At the harmonic transition-state theory on RPBE//rev-vdW-DF2 level, MoO2Cl2* → MoOCl2* + O* on H-precovered, Si-terminated Mo3Si(110) (14.8 H/nm²) (1.35 nm² of surface per periodic cell) (remark: the layer rearranges into a higher form than its reference, and a lower one may exist; a lower path, on which other bonds change too, may exist; may be too fast, as any rise to the separated fragments isn't counted) shows a log10 of the probability of reaction per impinging gas molecule at 300 °C, provided the layer does not block it of -9.3.